Formula	Symmetry	Theory	Result
BiCuP2Se6	R-3	r²SCAN+rVV10	m_e* in the ab plane 0.16 m0; effective electron mass in the c direction 1.1 m0
Sr2MnSb2	Pnma, No. 62	r²SCAN+rVV10	density of states effective mass for electrons 1.9 m0; CB effective density of states at 300 K 6.6e+19 cm^-3; separation between the lowest conduction band and the next one of the same spin 0.00 eV; hole mass 1.2 m0; valence band DOS mass 1.4 m0; effective DOS N_v (T = 300 K) 4.3e+19 cm^-3